According to PBEsol, CaRuGa2 in R-3m has an average DOS within approximately ±0.4 eV of the Fermi level of 0.497 states/eV per atom.

According to HSE06, a neutral germanium vacancy defect (next to 10 Ni) in CoGe4Ni6 in P3m1 (33-atom cell) has an average DOS within approximately ±0.4 eV of the Fermi level of 0.399 states/eV per atom.

According to optB86b-vdW, an O2Pb(100) slab in C2/m (7.8 Å film) has a calculated energy band gap of 0.58 eV. In the lab, bulk O2Pb (β, P42/mnm) shows an optical gap of 1.7 eV.

At the r2SCAN level, an Ag2LaPd5(100) slab in I4/mmm (10.4 Å film) shows a work function Φ of 4.10 eV.